First-principles data

[rev-vdW-DF2] Ga5Al3Te3Se5 (space group P3m1, #156), under +2.4% shear between [11-20] and [1-100]: calculated band gap = 0.33 eV